Simulation summary

[ωB97M-V//ωB97X-D3(BJ)] gas-phase Br-loss channel [BH₂Br]⁺ → [BH₂]⁺ + Br (remark: not checked against measurements): ΔE of dissociation at 0 K = 2.01 eV
[ωB97M-V//ωB97X-D3(BJ)] gas-phase dissociation Hf(OMe)4(OH2)⁻ → Hf(OMe)3(OH2) + OCH3⁻ (remark: not checked against measurements; more diffuse functions might bind the anion more; the ion is at best metastable): ΔE of dissociation at 0 K = 3.50 eV
[ωB97M-V//ωB97X-D3(BJ)] fragmentation of gas-phase W(CO)₄(NH₃)⁺ to CO⁺ and neutral W(CO)₃(NH₃) (remark: not checked against measurements; far from the other functionals): ΔE of dissociation at 0 K = 8.88 eV
[ωB97M-V//ωB97X-D3(BJ)] gas-phase dissociation AlHMe⁻ → AlH⁻ + CH3 (remark: not checked against measurements): ΔE of dissociation at 0 K = 2.76 eV